First-principles data

| formula | case | theory | remark | result |
|---|---|---|---|---|
| single Pb atom on free-standing ML h-BN with an B-rich 5-7 tilt grain boundary (B-B bonds, misorientation 21.8°) | adsorption site on approach from below | r2SCAN+rVV10 | this method missed its lab check | Δz from the sheet mid-plane (positive upward) -2.71 Å |
| one Li atom on suspended single-layer 1H-MoTe<sub>2</sub> with one O substituting for Te on the upper side | at the highest point of the minimum-energy path through the sheet | r2SCAN+rVV10 | - | Δz from the sheet mid-plane (positive upward) -0.90 Å; Bader charge of Li 0.80 e; site-projected moment of Li (Hirshfeld scheme) 0.02 μ_B; M<sub>tot</sub> 1 μ_B; d<sub>min</sub>(Li–Te) 2.38 Å; d<sub>min</sub>(Li–Mo) 2.41 Å |